Computed values

Task: estimate the r2SCAN meta-GGA result for monoclinic Er2Ru2Sn in C2/c.
Answer: cell volume per atom 20.9 A^3/atom